InAl2As3(010) surface [Cc], 12.3 Å film by HSE06 -> E_vac − E_VBM 5.61 eV
SbSeCl [P3m1], sheet, 2 layers by TASK (remark: doubtful) -> E_vac − E_VBM 5.04 eV
CaHOF(100) surface [Pmn21], 10.6 Å film by HISS -> E_vac − E_VBM 7.66 eV
SrMgSe2(11-20) surface [R-3m], 10.3 Å film by HISS -> E_vac − E_VBM 5.01 eV
KLiTlSb [R3m], (11-20) surface, 9.4 Å film by HSE12 -> E_vac − E_VBM 3.70 eV
YbBr2 [Pbca], (010) surface, 13.5 Å film by HSE06 (remark: doubtful) -> E_vac − E_VBM 6.36 eV
Mg2Zn3STe4 [R3m], (11-20) surface, 8.6 Å film by LDA -> E_vac − E_VBM 5.52 eV
CaGeSeO6 [P312], (11-20) surface, 7.3 Å film by LDA -> E_vac − E_VBM 7.21 eV
Ga4BAs3Sb2(11-20) surface [R3m], 6.0 Å film by PBEsol -> E_vac − E_VBM 4.87 eV
Cs2BaSn2S4(010) surface [C2/m], 8.3 Å film by PBEsol -> E_vac − E_VBM 3.52 eV
1T-vanadium dibromide, sheet, 4 layers by LAK (remark: not the ground state) -> E_vac − E_VBM 5.36 eV
LiSrP [P63/mmc], (11-20) surface, 4.3 Å film by TASK -> E_vac − E_VBM 2.20 eV
BaBi2O6 [Fddd], (010) surface, 6.1 Å film by optPBE-vdW -> E_vac − E_VBM 6.38 eV
ilmenite nickel titanium trioxide(11-20) surface [R-3], 5.0 Å film by LDA+U (remark: not the ground state) -> E_vac − E_VBM 6.67 eV
Ba2Nb2O7(110) surface [C2/m], 18.6 Å film by PBEsol -> E_vac − E_VBM 6.19 eV
LiBaGaP2 [C2/m], (001) surface, 8.3 Å film by GAM -> E_vac − E_VBM 3.18 eV